Task: estimate the r²SCAN result for MgLu2GeO6 in R3 (+2.4% biaxial strain in the (0001) plane).
Answer: minimum optical phonon frequency ω_min at the Γ point (imaginary modes negative) 115.9 cm⁻¹, average ε∞ 3.898, n_avg (long-wavelength limit, mean over directions) 1.974 and linear birefringence (e-ray index minus o-ray index) -0.057